When strontium rhodium fluoride (Sr2RhF7) [P21/c, monoclinic] is calculated with DFT-r2SCAN, the rms displacement at 298 K (Sr, a) is 0.105 Å, the rms displacement at 298 K (Sr, b) is 0.098 Å, the rms displacement at 298 K (Sr, c) is 0.098 Å, the rms displacement at 298 K (Rh, a) is 0.079 Å, the rms displacement at 298 K (Rh, b) is 0.083 Å and the rms displacement at 298 K (Rh, c) is 0.084 Å.
When cadmium telluromolybdate [P-421m, tetragonal] is calculated with r2SCAN+rVV10, the rms displacement at 298 K (O, c) is 0.126 Å and the rms displacement at 298 K (O, perpendicular to c) is 0.115 Å.
We ran DFT-r2SCAN on CuHfKSSe2 [Cmcm, orthorhombic] and found that its rms displacement at 298 K (Hf, a) is 0.081 Å, its rms displacement at 298 K (Hf, b) is 0.103 Å, its rms displacement at 298 K (Hf, c) is 0.102 Å, its rms displacement at 298 K (Se, a) is 0.088 Å, its rms displacement at 298 K (Se, b) is 0.093 Å and its rms displacement at 298 K (Se, c) is 0.094 Å.
When CK3O8V [Cm, monoclinic] is calculated with DFT-r2SCAN, the rms displacement at 298 K (K, a) is 0.164 Å, the rms displacement at 298 K (K, b) is 0.134 Å, the rms displacement at 298 K (K, c) is 0.136 Å, the rms displacement at 298 K (V, a) is 0.114 Å, the rms displacement at 298 K (V, b) is 0.115 Å and the rms displacement at 298 K (V, c) is 0.107 Å.
We ran r2SCAN+rVV10 on NaLaSe2 [R-3m] and found that its rms displacement at 298 K (Na, c) is 0.135 Å, its rms displacement at 298 K (Na, perpendicular to c) is 0.153 Å, its rms displacement at 298 K (La, c) is 0.116 Å, its rms displacement at 298 K (La, perpendicular to c) is 0.087 Å, its rms displacement at 298 K (Se, c) is 0.107 Å and its rms displacement at 298 K (Se, perpendicular to c) is 0.100 Å.
When CaO6SnTe [P312, trigonal] is calculated with DFT-r2SCAN, the rms displacement at 298 K (O, c) is 0.089 Å and the rms displacement at 298 K (O, perpendicular to c) is 0.081 Å.
When clinopyroxene CaGe2MgO6 is calculated with DFT-r2SCAN, the rms displacement at 298 K (Ca, a) is 0.092 Å, the rms displacement at 298 K (Ca, b) is 0.077 Å, the rms displacement at 298 K (Ca, c) is 0.081 Å, the rms displacement at 298 K (Mg, a) is 0.076 Å, the rms displacement at 298 K (Mg, b) is 0.076 Å and the rms displacement at 298 K (Mg, c) is 0.072 Å.
When tantalum aluminum carbide (Ta4AlC3) [P63/mmc, hexagonal] is calculated with DFT-r2SCAN, the rms displacement at 298 K (Ta, c) is 0.049 Å, the rms displacement at 298 K (Ta, perpendicular to c) is 0.048 Å, the rms displacement at 298 K (Al, c) is 0.058 Å, the rms displacement at 298 K (Al, perpendicular to c) is 0.092 Å, the rms displacement at 298 K (C, c) is 0.058 Å and the rms displacement at 298 K (C, perpendicular to c) is 0.056 Å.
When wurtzite cadmium telluride [P63mc, hexagonal] is calculated with r2SCAN+rVV10, the rms displacement at 298 K (Cd, c) is 0.157 Å, the rms displacement at 298 K (Cd, perpendicular to c) is 0.160 Å, the rms displacement at 298 K (Te, c) is 0.133 Å and the rms displacement at 298 K (Te, perpendicular to c) is 0.138 Å.
We ran DFT-r2SCAN on Ag2CdSiS4 [Pmn21] and found that its rms displacement at 298 K (Ag, a) is 0.206 Å, its rms displacement at 298 K (Ag, b) is 0.170 Å, its rms displacement at 298 K (Ag, c) is 0.162 Å, its rms displacement at 298 K (Cd, a) is 0.139 Å, its rms displacement at 298 K (Cd, b) is 0.148 Å and its rms displacement at 298 K (Cd, c) is 0.144 Å.
We ran DFT-r2SCAN on wurtzite-stannite CdGeLi2S4 and found that its rms displacement at 298 K (Li, a) is 0.142 Å, its rms displacement at 298 K (Li, b) is 0.145 Å, its rms displacement at 298 K (Li, c) is 0.150 Å, its rms displacement at 298 K (Cd, a) is 0.125 Å, its rms displacement at 298 K (Cd, b) is 0.138 Å and its rms displacement at 298 K (Cd, c) is 0.132 Å.
We ran r2SCAN+rVV10 on strontium magnesium antimonide (Sr2Mg2Sb3) [C2/m, monoclinic] and found that its rms displacement at 298 K (Sr, a) is 0.112 Å, its rms displacement at 298 K (Sr, b) is 0.111 Å, its rms displacement at 298 K (Sr, c) is 0.102 Å, its rms displacement at 298 K (Mg, a) is 0.113 Å, its rms displacement at 298 K (Mg, b) is 0.109 Å and its rms displacement at 298 K (Mg, c) is 0.110 Å.